Simulation summary

crystal & space group & case & method & remark & result \\
\hline
orthorhombic Mo2 V1 & Cmcm, orthorhombic & - & OFR2 & doubtful: it includes the strain energy of another functional's geometry & ΔHf -0.12 eV atom⁻¹ \\
langasite-type Ba₃Ga₃Si₂NbO₁₄ & - & K dopant on a Ba site, sublattice concentration 1/6 & r2SCAN+D3(BJ)-ATM & - & total spin magnetic moment of the cell 1 Bohr magnetons; largest single-site spin moment (m_max) 0.430 Bohr magnetons \\
monoclinic Ga1 In4 Se2 Te3 & Cm, monoclinic & neutral vacancy on the Te sublattice (site 2 of 3), 30-atom supercell & vdW-DF-cx & - & density of states within about 0.4 eV of the Fermi energy 0.351 states/eV per atom \\
Ta4Mo & I4/m & - & OFR2 & doubtful: it includes the strain energy of another functional's geometry & ΔHf -0.08 eV atom⁻¹ \\
rhombohedral Al4 Ir1 Ni1 Rh2(10-10) & R-3m, rhombohedral & slab thickness = 4.8 Å & HSE06 & - & work function φ 4.69 eV \\
monoclinic Cd1 Mg1 O6 Zn4 & Cm, monoclinic & - & PBEsol & - & volume per atom 12.5 Å^3/atom \\
orthorhombic Co4 Ni3 & Immm, orthorhombic & - & r²SCAN & - & volume per atom 10.6 Å^3/atom \\
monoclinic Ca2 Ge2 Pt1 & C2/m, monoclinic & Pb dopant on a Ge site (4-fold site), sublattice concentration 1/12 & rMS-RPBEl & doubtful: it includes the strain energy of another functional's geometry & energy of substitution 0.65 eV \\